First-principles data

Calculations on the reaction MoH2Cp2* → MoHCp2* + H* on Mo(110) precovered with 11.4 H per nm² (A = 1.75 nm²) with optB88-vdW//rev-vdW-DF2 (remark: the same calculation in rev-vdW-DF2 missed its lab check on clean surfaces' barriers; the clean surface's value is doubtful) yield a ΔΔE_TS (covered − clean, each vs. gas phase) of 1.20 eV.
Calculations on the reaction Ru(Cp)* → Ru(cyclo[CCHCHCHCH])* + H* on Ru(0001) precovered with 3.9 CN per nm² (A = 1.02 nm²) with RPBE//rev-vdW-DF2 (remark: it binds differently on the clean surface) yield a ΔΔE_TS (covered − clean, each vs. gas phase) of -0.01 eV.